α-cristobalite SiO2(101) slab terminated by 4.9 single Si–OH groups per nm² of surface, etch step (*O)3Si(NH2) + HCl(g) → (*O)3SiCl + NH3(g) (HCl replacing NH2), 1.63 nm² supercell / r2SCAN+rVV10 (remark: the saddle covers only a later part of the step) / zero-point correction to the activation barrier (from the start of the path): -0.01 eV / zero-point energy difference, transition state minus isolated reactants: 0.16 eV
Si(001)-(2×1) with all other surface sites capped by Cl, reaction B2H6(g) → BH3* + BH3(g) (dissociative adsorption) at the two atoms of one dimer (bare Si and bare Si), surface cell area 2.36 nm² / r2SCAN+rVV10 (remark: the saddle covers only part of the step) / ΔZPE‡ (transition state minus adsorbed state): -0.06 eV / zero-point vibrational contribution to the energy of the activated complex, relative to the separated reactants: -0.03 eV